Simulation summary

Formula	Symmetry	Case	Theory	IP [eV]
GaAl4As4Sb	I-4m2	(100)-oriented surface, slab thickness = 8.2 Å	r²SCAN+rVV10	5.22
InGa2Al2P5	I-4m2	(100) surface, 5.9 Å film	DFT-HSE06	5.69
Li2SrSnSe4	I-42m	(100)-oriented surface, slab thickness = 10.5 Å	HISS+SOC	7.08
GaAl3P2As2	P3m1	(11-20) surface, 5.9 Å film	r²SCAN+rVV10	5.81